First-principles data

Ga-Zn-O in the amorphous phase (Ga:Zn at. ratio 5:1), O atom (bonded to 3 Ga; 3.66 Å from the defect) at an O vacancy (charge +2; the missing O was bonded to 2 Ga and 1 Zn; nearest metals Ga at 1.6 Å, Ga at 2.4 Å, Zn at 2.8 Å, Ga at 3.4 Å and Ga at 3.6 Å)
functional: HSE06 on r2SCAN geometries
remark: such values missed their lab check; a learned potential made the glass
quadrupole coupling C_Q of ¹⁷O: 4.99 MHz

In-Ga-O in the amorphous phase (In:Ga at. ratio 1:1), O atom (bonded to 2 In and 1 Ga at 1.83 to 2.11 Å), undefected host, quenched structure no. 7
functional: LAK on r2SCAN geometries
remark: such values missed their lab check; a learned potential made the glass
quadrupole coupling C_Q of ¹⁷O: 3.36 MHz

Ga-Zn-O in the amorphous phase (Ga:Zn at. ratio 1:1), O atom (bonded to 2 Ga and 2 Zn; 3.31 Å from the defect) at interstitial H (charge +1; as a hydroxyl; nearest metals Zn at 2.3 Å, Ga at 2.6 Å, Ga at 2.6 Å, Zn at 2.6 Å and Zn at 2.7 Å)
functional: HSE06 on r2SCAN geometries
remark: such values missed their lab check; a learned potential made the glass
quadrupole coupling C_Q of ¹⁷O: -1.97 MHz

amorphous indium gallium zinc oxide with an atomic ratio of In:Ga:Zn = 4:1:1, O atom (bonded to 3 In and 1 Zn; 3.36 Å from the defect) at interstitial H (charge +1; as a hydroxyl; nearest metals Zn at 2.5 Å, In at 2.6 Å, In at 2.6 Å, In at 3.3 Å and Zn at 3.4 Å)
functional: HSE06 on r2SCAN geometries
remark: such values missed their lab check; a learned potential made the glass
quadrupole coupling C_Q of ¹⁷O: -2.89 MHz

In-Zn-O in the amorphous phase (In:Zn at. ratio 1:1), O atom (bonded to 1 In and 2 Zn; to 2 In and 2 Zn without the defect; 3.05 Å from the defect) at an O vacancy (charge +2; the missing O was bonded to 2 In and 2 Zn; nearest metals Zn at 2.1 Å, In at 2.3 Å, Zn at 2.5 Å, In at 3.0 Å and In at 3.6 Å)
functional: LAK on r2SCAN geometries
remark: such values missed their lab check; a learned potential made the glass; includes a lasting rearrangement of the glass; the sign means little, as η is near 1
quadrupole coupling C_Q of ¹⁷O: 1.73 MHz

In-Zn-O in the amorphous phase (In:Zn at. ratio 1:5), O atom (bonded to 2 In and 2 Zn; 3.97 Å from the defect) at interstitial H (charge +1; as a hydroxyl; nearest metals Zn at 2.3 Å, Zn at 2.4 Å, Zn at 2.8 Å, Zn at 2.8 Å and Zn at 2.8 Å)
functional: LAK on r2SCAN geometries
remark: such values missed their lab check; a learned potential made the glass
quadrupole coupling C_Q of ¹⁷O: -2.23 MHz

amorphous InGaZnO₄ generated with a cooling rate of 3 K/ps, O atom (bonded to 1 In, 1 Ga and 1 Zn; 3.52 Å from the defect) at an O vacancy with one H 2.3 Å away (charge -1; as H on metal; the missing O was bonded to 2 In and 1 Ga; the metals nearest to the vacant site are Ga at 1.4 Å, In at 1.8 Å, In at 2.2 Å, Ga at 3.3 Å and Zn at 3.5 Å)
functional: HSE06 on r2SCAN geometries
remark: such values missed their lab check; a learned potential made the glass; metals trap two of the electrons, and in HSE06 such forms are almost never as stable as charge +1
quadrupole coupling C_Q of ¹⁷O: 3.95 MHz

In-Zn-O in the amorphous phase (In:Zn at. ratio 5:1), O atom (of a hydroxyl; neighbours Zn at 2.02 Å (which has 4 O), In at 2.19 Å (5 O), In at 2.35 Å (6 O); H at 0.988 Å; 0.99 Å from the defect) at two interstitial H from a split H2 (charge 0; as one H on metal and a hydroxyl; the metals nearest to either H are In at 1.8 Å, Zn at 2.3 Å, In at 2.6 Å, In at 2.8 Å and In at 3.2 Å)
functional: LAK on r2SCAN geometries
remark: such values missed their lab check; a learned potential made the glass
quadrupole coupling C_Q of ¹⁷O: -4.60 MHz
field-gradient asymmetry η: 0.46

amorphous indium gallium zinc oxide with an atomic ratio of In:Ga:Zn = 1:1:4, O atom (bonded to 2 In and 2 Zn; 2.58 Å from the defect) at an O vacancy holding one H (charge +1; as H on metal; the missing O was bonded to 1 In and 2 Zn; nearest metals Zn at 1.7 Å, Zn at 1.7 Å, Zn at 2.8 Å, In at 3.0 Å and In at 3.3 Å)
functional: DFT-r2SCAN
remark: such values missed their lab check; a learned potential made the glass; includes a lasting rearrangement of the glass
quadrupole coupling C_Q of ¹⁷O: 2.09 MHz
field-gradient asymmetry η: 0.83

amorphous In-Ga-Zn oxide (In:Ga:Zn = 2:3:1), O atom (bonded to 2 Ga and 1 Zn; 3.77 Å from the defect) at interstitial H (charge -1; as H on metal; nearest metals Ga at 1.6 Å, Ga at 2.3 Å, Ga at 2.5 Å, Ga at 2.7 Å and Ga at 3.0 Å)
functional: LAK on r2SCAN geometries
remark: such values missed their lab check; a learned potential made the glass; usually not the lowest form at this charge
quadrupole coupling C_Q of ¹⁷O: 5.59 MHz

amorphous indium gallium zinc oxide with an atomic ratio of In:Ga:Zn = 2:1:3, O atom (bonded to 1 In and 2 Ga; to 2 In and 2 Ga without the defect; 3.69 Å from the defect) at an O vacancy with one H 3.7 Å away (charge +1; as H on metal; the missing O was bonded to 3 In and 2 Zn; the metals nearest to the vacant site are Zn at 2.2 Å, In at 2.2 Å, In at 2.3 Å, In at 2.5 Å and Zn at 2.5 Å)
functional: DFT-r2SCAN
remark: such values missed their lab check; a learned potential made the glass; the sign means little, as η is near 1
quadrupole coupling C_Q of ¹⁷O: -3.81 MHz
field-gradient asymmetry η: 0.90

amorphous indium gallium zinc oxide with an atomic ratio of In:Ga:Zn = 1:4:1, O atom (bonded to 3 Ga at 1.79 to 1.95 Å), undefected host, quenched structure no. 4
functional: r2SCAN with semicore states
remark: such values missed their lab check; a learned potential made the glass
quadrupole coupling C_Q of ¹⁷O: 5.18 MHz

In-Ga-O in the amorphous phase (In:Ga at. ratio 1:2), O atom (bonded to 1 In and 2 Ga; 3.80 Å from the defect) at an O vacancy (charge 0; the missing O was bonded to 1 In and 2 Ga; nearest metals Ga at 1.5 Å, In at 1.5 Å, Ga at 2.5 Å, Ga at 3.3 Å and In at 3.4 Å)
functional: DFT-r2SCAN
remark: such values missed their lab check; a learned potential made the glass
quadrupole coupling C_Q of ¹⁷O: 6.39 MHz
field-gradient asymmetry η: 0.34

amorphous indium gallium zinc oxide with an atomic ratio of In:Ga:Zn = 2:1:2, O atom (of a hydroxyl; neighbours Zn at 1.96 Å (which has 4 O), Zn at 1.96 Å (4 O), Zn at 2.19 Å (5 O); H at 0.978 Å; 0.98 Å from the defect) at interstitial H (charge +1; as a hydroxyl; nearest metals Zn at 2.4 Å, Zn at 2.5 Å, Zn at 2.5 Å, In at 2.6 Å and In at 3.0 Å)
functional: LAK on r2SCAN geometries
remark: such values missed their lab check; a learned potential made the glass; includes a lasting rearrangement of the glass
quadrupole coupling C_Q of ¹⁷O: -6.21 MHz
field-gradient asymmetry η: 0.45

amorphous indium gallium zinc oxide with an atomic ratio of In:Ga:Zn = 5:1:3, O atom (bonded to 2 In and 2 Zn; 2.80 Å from the defect) at an O vacancy (charge +2; the missing O was bonded to 2 In and 2 Zn; nearest metals In at 2.1 Å, Zn at 2.4 Å, In at 2.5 Å, Zn at 2.7 Å and Zn at 2.9 Å)
functional: DFT-r2SCAN
remark: such values missed their lab check; a learned potential made the glass; includes a lasting rearrangement of the glass
quadrupole coupling C_Q of ¹⁷O: 2.31 MHz
field-gradient asymmetry η: 0.83

amorphous In-Ga-Zn oxide (In:Ga:Zn = 3:2:1), O atom (bonded to 2 Ga and 1 Zn; 3.22 Å from the defect) at an O vacancy (charge 0; the missing O was bonded to 2 In, 1 Ga and 1 Zn; nearest metals In at 1.7 Å, Ga at 1.8 Å, Zn at 2.2 Å, In at 2.4 Å and In at 3.4 Å)
functional: HSE06 on r2SCAN geometries
remark: such values missed their lab check; a learned potential made the glass
quadrupole coupling C_Q of ¹⁷O: 4.97 MHz